Computed values

## one Ru adatom on Ru(0001) with substitutional Ir at x = 0.25 in the first atomic layer
transition-state theory on r²SCAN+rVV10 results
remark: not checked against measurements; functionals disagree on its spin; the added element's arrangement is assumed
rate per path of hopping in the easiest direction (25 °C): 1.6e+06 s⁻¹
rate per path of hopping in the easiest direction (100 °C): 2.9e+07 s⁻¹
rate per path of hopping in the easiest direction (250 °C): 7.4e+08 s⁻¹
rate per path of hopping in the easiest direction (400 °C): 4.5e+09 s⁻¹

## single Cu atom adsorbed on TiN(111) with a complete O overlayer at the bulk-continuation N sites
transition-state theory on r²SCAN+rVV10 results
remark: this method missed its lab check on barriers; an idealized termination; only a scale, as the barrier is under 3 kT
rate per path of hopping in the easiest direction (400 °C): 1.7e+11 s⁻¹

## single Ge adatom on the Co(0001) surface
transition-state theory on r²SCAN+rVV10 with RPBE's prefactor results
remark: this method missed its lab check on barriers
rate per path of hopping in the easiest direction (25 °C): 1.1e+10 s⁻¹
rate per path of hopping in the easiest direction (100 °C): 2.8e+10 s⁻¹

## single H adatom on the Pt(111) surface
transition-state theory on r²SCAN+rVV10 results
remark: this method missed its lab check on barriers; the program warned about an electronic state; only a scale, as the barrier is under 3 kT
rate per path of hopping in the easiest direction (100 °C): 7.3e+11 s⁻¹
rate per path of hopping in the easiest direction (250 °C): 1.7e+12 s⁻¹
rate per path of hopping in the easiest direction (400 °C): 2.7e+12 s⁻¹

## single Ru atom adsorbed on Rh(111) at a biaxial strain of −3%
transition-state theory on PBEsol results
remark: not checked against measurements; only a scale, as the barrier is under 3 kT
rate per path of hopping in the easiest direction (400 °C): 1.9e+11 s⁻¹

## a single Cu adatom on bare TiC(100)
transition-state theory on rev-vdW-DF2 with r²SCAN+rVV10's prefactor results
remark: the same calculation in r2SCAN+rVV10 missed its lab check on barriers
rate per path of hopping in the easiest direction (25 °C): 1e+08 s⁻¹
rate per path of hopping in the easiest direction (100 °C): 5.8e+08 s⁻¹
rate per path of hopping in the easiest direction (250 °C): 4.3e+09 s⁻¹
rate per path of hopping in the easiest direction (400 °C): 1.3e+10 s⁻¹

## a single Ru adatom on Cu(100) with Pd in a quarter of its top layer
transition-state theory on r²SCAN+rVV10 results
remark: not checked against measurements; the added element's arrangement is assumed
rate per path of hopping in the easiest direction (25 °C): 0.13 s⁻¹
rate per path of hopping in the easiest direction (100 °C): 70 s⁻¹
rate per path of hopping in the easiest direction (250 °C): 88000 s⁻¹
rate per path of hopping in the easiest direction (400 °C): 4.6e+06 s⁻¹

## single Ag atom adsorbed on the bare Ta-terminated θ-TaN(0001) surface
transition-state theory on RPBE with rev-vdW-DF2's prefactor results
remark: the same calculation in r2SCAN+rVV10 missed its lab check on barriers; only a scale, as the barrier is under 3 kT
rate per path of hopping in the easiest direction (250 °C): 1.1e+11 s⁻¹
rate per path of hopping in the easiest direction (400 °C): 2e+11 s⁻¹

## single Ni adatom on a 1.5% biaxially compressed Ni(111) surface
transition-state theory on r²SCAN+rVV10 with RPBE's prefactor results
remark: not checked against measurements
rate per path of hopping in the easiest direction (25 °C): 5.5e+10 s⁻¹

## Co_1 on clean MgO(100)
transition-state theory on rev-vdW-DF2 results
remark: the same calculation in r2SCAN+rVV10 missed its lab check on barriers; the prefactor is assumed, and may be tenfold off
rate per path of hopping in the easiest direction (25 °C): 4500 s⁻¹
rate per path of hopping in the easiest direction (100 °C): 380000 s⁻¹
rate per path of hopping in the easiest direction (250 °C): 6.7e+07 s⁻¹
rate per path of hopping in the easiest direction (400 °C): 1.2e+09 s⁻¹

## Al on graphene (one adsorbed atom)
transition-state theory on PBEsol with r²SCAN+rVV10's prefactor results
remark: the same calculation in r2SCAN+rVV10 missed its lab check on barriers
rate per path of hopping in the easiest direction (25 °C): 1e+10 s⁻¹
rate per path of hopping in the easiest direction (100 °C): 3e+10 s⁻¹
rate per path of hopping in the easiest direction (250 °C): 1e+11 s⁻¹

## a single Cu adatom on two layers of pseudomorphic Ru on Ir(111)
transition-state theory on PBEsol with r²SCAN+rVV10's prefactor results
remark: not checked against measurements; the added element's arrangement is assumed; only a scale, as the barrier is under 3 kT
rate per path of hopping in the easiest direction (250 °C): 1.3e+11 s⁻¹
rate per path of hopping in the easiest direction (400 °C): 2.5e+11 s⁻¹